Within rVV10, a neutral Al vacancy (next to 1 Ga and 3 Te) in Ga3AlTeSe3 (P3m1) (64-atom cell) (remark: doubtful: the moment doesn't fit the electron count, so bands are partly filled on this k-mesh) is found to have a M_tot per cell of 0.661 Bohr magnetons and a largest local spin magnetic moment μ_spin of 0.122 Bohr magnetons.
Cd substituting for In (next to 8 In and 4 Y) in YScIn6 (P4/mmm) (1 in 24) was studied in r²SCAN+rVV10, where its substitutional energy equals 0.14 eV.
Within r²SCAN+D3(BJ)-ATM, the (110) surface plane of Ba3Mg4La (P4/mmm) (11.7 Å film) (remark: doubtful: it includes the strain energy of another functional's geometry) is found to have a specific surface energy of 0.58 J m⁻².
Within vdW-DF-cx, MoIr5RhGa (Pmmm) is found to have a N(E) within ~0.4 eV of E_F of 0.651 states/eV per atom.